Task: estimate the PBEsol result for neutral Cu_Co in TaCo₄Cu (F4̄3m) (supercell size: 24 atoms).
Answer: density of states within about 0.4 eV of the Fermi energy 1.184 states/eV per atom, near-E_F spin polarization -36.82 %, total spin magnetic moment of the cell 8.23 μ_B and maximum atom-resolved spin moment 0.703 μ_B